r2SCAN (VASP) gives Cu_Cd at the (0001) I2 stacking fault in cadmium selenide (CdSe) (space group P6<sub>3</sub>mc, #186) (q = -1) a net atomic charge of Cu from Bader analysis, site nearest the fault plane of 0.4 e, a closest copper–selenium contact at the position nearest the plane of the fault of 2.443 Å, a Cu off-site displacement (site nearest the fault plane) of 0.02 Å, a Bader charge of Cu far from the fault of 0.4 e, a minimum Cu–Se distance far from the fault plane of 2.443 Å and a Cu off-site displacement (far from the fault plane) of 0.02 Å.